{"formula": "ZnHg3SSeTe2", "sg": "Fmm2", "xc": "GGA-PBEsol", "alloy formation enthalpy from the P-4m2 parent compounds Zn4SSeTe2 and Hg4SSeTe2 [meV per atom]": 3.722}
{"formula": "orthorhombic Zn2Hg2SSeTe2", "sg": "#25", "xc": "HSE06 hybrid DFT", "remark": "doubtful: it includes the strain energy of another functional's geometry", "alloy formation enthalpy from the P-4m2 parent compounds Zn4SSeTe2 and Hg4SSeTe2 [meV per atom]": 13.07}